Within TASK, the O interstitial near the amorphous Al2O3/monolayer MoS2 interface (in a-Al2O3 2.1 Å from interface 1, nearest neighbours 1 Al + 1 O when q = +2, 2 Al + 1 H when q = -2) (remark: one site in one model; one charge is only metastable; the glass itself may hold the carrier; its depth differs with its charge; the same calculation in HSE06 missed its lab check) is found to have a (+1/0) charge transition level above the VBM of monolayer MoS2 of -0.72 eV. an O dangling bond (backed by one Si) near the interface of amorphous SiO2 on monolayer MoS2 (3.4 Å into the amorphous SiO2 from interface 2) was studied in HSE06+D3(BJ) (remark: one site in one model; this method missed its lab check), where its (0/-1) charge transition level above the VBM of monolayer MoS2 equals 0.86 eV.